Computed values

According to r²SCAN, a Sr-for-Hf substitution in monoclinic HfO₂ (net spin 2 μB at charge +2 and 1 μB at charge +1, in a metastable form at charge +1) (remark: one charge would lose its carrier to a band) has a mass-weighted displacement ΔQ between charge states +2 and +1 of 2.76 amu^½ Å and a maximum ionic displacement between the +2 and +1 charge states of 0.30 Å.
At the r²SCAN level, an O atom (bonded to 1 In and 3 Ga; to 1 In and 2 Ga without the defect; 2.47 Å from the defect) at interstitial H (charge -1; as H on metal; nearest metals In at 1.9 Å, In at 1.9 Å, Ga at 2.7 Å, Ga at 2.8 Å and Ga at 3.3 Å) in amorphous In-Ga mixed oxide with a molar In-to-Ga ratio of 1:2 (remark: not checked against measurements; a learned potential made the glass; usually not the lowest form at this charge; without the cell's charged background, about 0.2 eV higher per unit of positive charge; with the core hole its sign may differ) shows an initial-state O 1s binding energy relative to the average for oxygen in the defect-free film of -0.11 eV and an initial-state oxygen 1s core-electron binding energy minus that of the same atom without the defect of 0.14 eV.
At the r2SCAN with semicore states level, an O atom (bonded to 3 In and 1 Zn at 2.02 to 2.45 Å) in amorphous In-Zn mixed oxide with a molar In-to-Zn ratio of 1:3 (defect-free, quenched sample 1) (remark: such values missed their lab check; a learned potential made the glass) shows a ¹⁷O NMR quadrupolar coupling parameter C_Q of 4.11 MHz.
At the PBEsol on HSE06 geometries level, N on O's site in InGaZnO4 (P2/m) (Ga and Zn ordered in rows, charge 0, spin 1/2, on the O site with 2 Ga and 2 Zn at a mean 2.03 Å, about Cs symmetry, nucleus: Ga with 4 O at 1.87 to 2.20 Å and 1 N at 1.92 Å, 1.92 Å from the atom with the most spin, mean of 2 alike) (remark: the sign means little, as η is near 1) shows a nuclear quadrupole coupling constant (NQCC) of gallium-69 of 18.1 MHz.